Simulation summary

- Na3TaSSe3 (R3m), on the lattice of Ag3TaSSe3: DFT-HSE06 calculated band gap 3.48 eV